First-principles data

Compound; Symmetry; Case; Theory; Remark; Formation energy [eV]
ordered RuGe0.25Si0.75; R3; neutral point defect Ru_{Ge}, 32-atom supercell, elemental reference states; RPBE; doubtful: it includes the strain energy of another functional's geometry; 1.94
Al4NiPt2Co; Amm2; neutral point defect V_{Co}, +1.5% biaxial strain in the (001) plane of the ordered structure, 32-atom supercell, referenced to the pure elements; r²SCAN; doubtful: it includes the strain energy of another functional's geometry; -0.26